With HSE06 ΔSCF on r2SCAN+rVV10 geometries, we obtain for a surface Hf atom (bonded to 6 O, and to F of the adsorbate; 3.1 Å below the adsorbate-free surface's top heavy atom) beside intact adsorbed SiF4 on am-HfO2 with a surface OH concentration of 6.7 per nm² (0.84 nm⁻² coverage) (remark: its lab check passed, but had no case like this; one small patch, and a learned potential made the glass; less sure for a transition metal in a compound) a hafnium 4f7/2 core-electron binding energy shift (ΔCEBE) from the same level in the substrate of 0.77 eV.

With PBEsol ΔSCF on r2SCAN+rVV10 geometries, we obtain for a Hf atom (in C9H23HfN2O; bonded to O and 2 N, and to 2 O of the surface) of the adsorbed product of the step O-Hf(NEtMe)3* + iPrOH → O-Hf(NEtMe)2(OiPr)* + HNEtMe (earlier: Hf(NEtMe)4 binds at O-H and loses NEtMe as HNEtMe) on α-cristobalite SiO2(101) surface with 4.9 single silanol groups per nm² (0.61 nm⁻² coverage) (remark: not checked against measurements; the product may have lower forms; less sure for a transition metal in a compound) a Hf 4f7/2 binding energy shift relative to Hf bonded to 4 N in gas-phase Hf(NEtMe)4 of 0.93 eV.